Simulation summary

the reaction Ru(PhEt)(chd)* → Ru(cyclo[C(CHCH3)CHCHCHCHCH])(chd)* + H* on Ru(0001) precovered with 5.0 H per nm² (1.59 nm² cell, PhEt: ethylbenzene, chd: 1,3-cyclohexadiene) was studied in harmonic transition-state theory on r²SCAN+rVV10//rev-vdW-DF2 (remark: the same calculation in rev-vdW-DF2 missed its lab check on clean surfaces' barriers; the search may have missed a lower arrangement of the layer; may be too fast, as any rise to the separated fragments isn't counted), where its log10(k<sub>f</sub>/s⁻¹) at 200 °C equals 10.9, its log10(k<sub>f</sub>/s⁻¹) at 300 °C equals 11.3 and its log10(k<sub>f</sub>/s⁻¹) at 400 °C equals 11.6.